Simulation summary

At the r2SCAN+U level, Li₂NpSnBr₈ in P-1, No. 2 shows an E_form of -1.44 eV/atom.

At the r2SCAN meta-GGA level, La₂Pd₃Zn₄Al in P-4m2, No. 115 shows an E_form of -0.62 eV/atom.

At the r2SCAN meta-GGA level, AgZn₂MnS₄ in I-42m, No. 121 shows an E_form of -0.74 eV/atom.

According to r2SCAN meta-GGA, Y₃Cu₂Zn₉ in Immm, No. 71 has an E_form of -0.35 eV/atom.

According to r2SCAN+U, NiV₃(PO₄)₄ in Pm, No. 6 has an E_form of -2.40 eV/atom.

At the r2SCAN meta-GGA level, Zr2Bi in I4/mmm shows an E_form of -0.42 eV/atom.

At the r2SCAN+U level, α-Fe₂O(PO₄) shows an E_form of -2.08 eV/atom.

At the r2SCAN meta-GGA level, Mn₂Pd₄Cu₃ in C2/m, No. 12 shows an E_form of -0.30 eV/atom.

According to r2SCAN meta-GGA, Y₁₁Mg₉Pd₄ in Cmmm, No. 65 has an E_form of -0.40 eV/atom.

According to r2SCAN meta-GGA, CaMg₅ in F-43m, No. 216 has an E_form of -0.02 eV/atom.

According to r2SCAN meta-GGA, KCaIrH₆ in F-43m, No. 216 has an E_form of -0.60 eV/atom.

At the r2SCAN+rVV10 level, La₅AsSe₄ in I4/mmm, No. 139 shows an E_form of -2.21 eV/atom.

At the r2SCAN meta-GGA level, SrRhCd₂ in Cmcm, No. 63 shows an E_form of -0.35 eV/atom.

At the r2SCAN meta-GGA level, LaPt2Ga in Pnma shows an E_form of -1.12 eV/atom.

At the r2SCAN meta-GGA level, K₃(HF)₂(HSO₄)(SO₄) in C2, No. 5 shows an E_form of -1.84 eV/atom.

According to r2SCAN+rVV10, C₉H₂₀LiN₃O₂S in P-1, No. 2 has an E_form of -0.25 eV/atom.

At the r2SCAN+U level, Na₂InMoF₈ in Cmmm, No. 65 shows an E_form of -2.88 eV/atom.

At the r2SCAN meta-GGA level, AgZn₈Ga₂ in C2/m, No. 12 shows an E_form of 0.10 eV/atom.

According to r2SCAN meta-GGA, Li₂PdTeO₆ in R3, No. 146 has an E_form of -1.34 eV/atom.

At the r2SCAN+U level, Mn₂UPuO₈ in Cmmm, No. 65 shows an E_form of -2.70 eV/atom.

At the r2SCAN+rVV10 level, C₁₅H₁₅NO₄S in P-1, No. 2 shows an E_form of -0.24 eV/atom.

According to r2SCAN meta-GGA, BaLaPd₂As₂ in P-3m1, No. 164 has an E_form of -1.26 eV/atom.

According to r2SCAN+rVV10, Rb₈O₃Br₂ in P6₃mc, No. 186 has an E_form of -1.31 eV/atom.

According to r2SCAN+rVV10, Cs₂CuSbBr₆ in Fm-3m, No. 225 has an E_form of -1.21 eV/atom.